According to r²SCAN+rVV10, LiAg2VSe4 (I-42m) has a NN V–Se separation of 2.29 Å, a NN Li–Se separation of 2.58 Å and a NN Ag–Se separation of 2.61 Å. At the r2SCAN level, BaPtZnIn (R3m) (remark: metallic, and in good metals electrons carry most of the heat) shows an electronic thermal conductivity κ_e at room temperature estimated using the Wiedemann-Franz law of 30 W/m-K, a Pugh ratio (K/G) of 3.07, a P-wave velocity V_P of 3.17 km/s, a shear-wave speed c_s of 1.51 km/s, a mean acoustic wave velocity of 1.70 km/s, a Debye temperature T_D of 170 K and a glass limit of κ_lat of 0.39 W/m-K.